fluorinated bixbyite Y2O3(111) with a surface F density of 9.3 × 10¹⁴ cm⁻², surface Y atom (bonded to 4 O and 2 F; 0.9 Å below the surface's top heavy atom)
functional: HSE06 ΔSCF on r2SCAN+rVV10 geometries
remark: its lab check passed, but had no case like this; one of several forms of this termination; less sure for a transition metal in a compound
XPS chemical shift of Y 3d5/2 from the substrate component: 1.26 eV